First-principles data

[r2SCAN with HSE06 band edges] ferroelectric lithium tantalate, point defect La_Ta, growth conditions chosen to minimise the dopant's formation energy, chemical potentials of -8.2 eV (La) and -8.51 eV (Ta) referenced to the elements (remark: not converged with the cell's size; not checked against measurements): E_form at the VBM (q = +3) = 1.44 eV, E_form at the VBM (q = +2) = 2.45 eV, E_form at the VBM (q = +1) = 4.11 eV, E_form at the VBM (q = 0) = 5.35 eV, E_form at the VBM (q = -2) = 8.05 eV, E_form (E_F at midgap) = 2.61 eV
[ωB97M(2)//PBE0-D3(BJ)] the gas-phase reaction Al(N(CH3)2)3 → Al(N(CH3)2) + CH3N(CH3)N(CH3)CH3 (remark: not checked against measurements): reaction enthalpy at 298 K = 347.1 kJ/mol